DFT results

trigonal MoReS3Te (space group P3m1)
functional: LDA (VWN)
theoretical E_gap: 0.0 eV

orthorhombic SSe3Sr4 (space group Pmmm)
functional: DFT-r2SCAN
low-frequency dielectric constant: 11

tetragonal TaAs (tantalum arsenide) (space group I4_1md), at a pressure of 4 GPa
functional: DFT (LDA)
theoretical E_gap: 0.0 eV

orthorhombic La3Tl2 (space group Immm)
functional: rev-vdW-DF2
V/N: 34 Å^3/atom

tetragonal AcHLiP (space group P4/nmm)
functional: mBEEF
V/N: 18 Å^3/atom

tetragonal CHf3N2V (space group I4mm)
functional: HSEsol
D(E) averaged from about 0.2 eV below to about 0.2 eV above E_F: 0.338 states/eV per atom

rhombohedral AlB3GaN5 (space group R3m), at a pressure of 20 GPa
functional: TASK
theoretical direct gap E_g,dir: 4.588 eV

monoclinic C2HfW2 (space group C2/m)
functional: DFT-HSE06
theoretical E_gap: 0.0 eV

YNbN2 (space group P63/mmc)
functional: PET-OMAD-S (machine-learned potential)
remark: without LO-TO splitting
highest-frequency Γ mode without LO–TO splitting: 635 cm^-1

cubic Au4CaPd (space group F-43m)
functional: DFT-r2SCAN
mass per unit volume: 13.39 g/cm^3
average nearest-neighbour interatomic distance: 2.888 Å
a-axis lattice constant: 7.738 Å
avg. NN distance at the Au site (6 neighbors): 2.736 Å

Heusler AlRu2Ti
functional: DFT-HSE06
theoretical E_gap: 0.0 eV

triclinic O2S5SeSi4 (space group P1)
functional: DFT-r2SCAN
V/N: 21 Å^3/atom